- In-Ga-Zn oxide (amorphous, 2:1:2 metal atomic ratio), O atom (bonded to 3 In and 1 Zn; 2.71 Å from the defect) at an O vacancy holding two H (charge 0; as two H on metals; the missing O was bonded to 3 In and 1 Zn; nearest metals In at 2.0 Å, Zn at 2.1 Å, In at 2.2 Å, In at 2.3 Å and Zn at 3.6 Å): LAK on r2SCAN geometries (remark: such values missed their lab check; a learned potential made the glass) C_Q(¹⁷O) -2.33 MHz
- amorphous In-Ga-Zn oxide (In:Ga:Zn = 10:1:1), O atom (bonded to 4 In; 2.60 Å from the defect) at an O vacancy holding one H (charge +1; as H on metal; the missing O was bonded to 4 In; nearest metals In at 2.1 Å, In at 2.1 Å, In at 2.5 Å, In at 2.9 Å and Zn at 3.7 Å): LAK on r2SCAN geometries (remark: such values missed their lab check; a learned potential made the glass) C_Q(¹⁷O) 1.80 MHz
- amorphous Ga-Zn oxide (Ga:Zn = 1:5), O atom (bonded to 1 Ga and 2 Zn; 2.88 Å from the defect) at interstitial H (charge -1; as H on metal; nearest metals Zn at 1.6 Å, Zn at 1.7 Å, Zn at 3.1 Å, Zn at 3.5 Å and Ga at 3.5 Å): r2SCAN (remark: such values missed their lab check; a learned potential made the glass; usually not the lowest form at this charge; includes a lasting rearrangement of the glass) C_Q(¹⁷O) 5.54 MHz, electric field gradient asymmetry parameter 0.87
- amorphous oxide of In and Zn in the atomic ratio 1:5, O atom (neighbours Zn at 1.89 Å (which has 4 O), Zn at 1.95 Å (4 O), Zn at 1.98 Å (4 O), Zn at 2.05 Å (4 O); 3.9 Å from the defect) at an O vacancy (charge +2; the missing O was bonded to 2 In and 2 Zn; nearest metals In at 2.2 Å, Zn at 2.2 Å, In at 2.4 Å, Zn at 2.5 Å and Zn at 3.2 Å): HSE06 on r2SCAN geometries (remark: such values missed their lab check; a learned potential made the glass; the structure isn't a minimum in HSE06) C_Q(¹⁷O) -1.75 MHz, electric field gradient asymmetry parameter 0.80
- amorphous In-Ga oxide (In:Ga = 1:5), O atom (bonded to 1 In and 2 Ga; 3.99 Å from the defect) (the lower in coupling of 2 such) at interstitial H (charge +1; as a hydroxyl; nearest metals Ga at 2.4 Å, Ga at 2.6 Å, Ga at 2.7 Å, In at 2.8 Å and In at 2.9 Å): LAK on r2SCAN geometries (remark: such values missed their lab check; a learned potential made the glass) C_Q(¹⁷O) 4.25 MHz
- amorphous oxide of Ga and Zn in the atomic ratio 1:1, O atom (bonded to 1 Ga and 3 Zn at 1.87 to 2.17 Å), defect-free, quenched sample 7: r2SCAN (remark: such values missed their lab check; a learned potential made the glass) C_Q(¹⁷O) -2.74 MHz, electric field gradient asymmetry parameter 0.70
- In-Ga-Zn oxide (amorphous, 2:1:3 metal atomic ratio), O atom (bonded to 1 Ga and 3 Zn; 3.16 Å from the defect) at an O vacancy holding one H (charge +1; as H on metal; the missing O was bonded to 1 In and 2 Zn; nearest metals Zn at 1.8 Å, In at 2.0 Å, Zn at 2.6 Å, Zn at 3.4 Å and Zn at 3.4 Å): r2SCAN (remark: such values missed their lab check; a learned potential made the glass) C_Q(¹⁷O) -2.70 MHz, electric field gradient asymmetry parameter 0.56
- amorphous oxide of In and Ga in the atomic ratio 1:2, O atom (bonded to 3 In and 1 Ga; 3.70 Å from the defect) at interstitial H (charge -1; as H on metal; nearest metals Ga at 1.7 Å, In at 1.9 Å, Ga at 3.1 Å, Ga at 3.2 Å and In at 3.2 Å): LAK on r2SCAN geometries (remark: such values missed their lab check; a learned potential made the glass; usually not the lowest form at this charge; includes a lasting rearrangement of the glass) C_Q(¹⁷O) 1.81 MHz